DFT results

Compound, Space group, Case, Theory, Result
HfCoCuSi2, I-4m2, at the lattice parameters of HfRhCuSi2, HSE06 hybrid DFT, DOS near EF (about ±0.2 eV) 0.465 states/eV per atom
YHfAu4, P4/mmm, -, r²SCAN+SOC, DOS near EF (about ±0.2 eV) 0.263 states/eV per atom
A15 Mo3Ir, -, uniaxially strained by -1% along [111], r2SCAN meta-GGA, DOS near EF (about ±0.2 eV) 1.035 states/eV per atom; strain energy Es 1.295 meV atom⁻¹; tension-positive uniaxial stress -2.682 GPa
1T-ZrTe2, P-3m1, uniaxially strained by +1.5% along [1-100], MS0, DOS near EF (about ±0.2 eV) 0.237 states/eV per atom; average band velocity magnitude at EF 3.986 10⁵ m/s
CaLu2AlO, P4/mmm, -, DFT (PBEsol), DOS near EF (about ±0.2 eV) 0.429 states/eV per atom; VRH shear modulus G 58.76 GPa; E_VRH 142.4 GPa; elastic stiffness constant C11 169.0 GPa; elastic stiffness constant C12 59.95 GPa; elastic stiffness constant C13 34.76 GPa
TiP-type MoC, -, -, DFT (PBEsol), DOS near EF (about ±0.2 eV) 0.346 states/eV per atom
Sc3CoAl3Ge2, P-62m, +1.5% (10-10) biaxial strain, DFT-LDA, DOS near EF (about ±0.2 eV) 0.326 states/eV per atom; strain energy Es 5.598 meV atom⁻¹; mean biaxial stress (tension positive) 3.588 GPa
InNiBi, F-43m, on the lattice of InNiSb, BLYP, DOS near EF (about ±0.2 eV) 0.443 states/eV per atom; average band velocity magnitude at EF 7.400 10⁵ m/s; maximum spin magnetic moment on a single atom 0.000 μB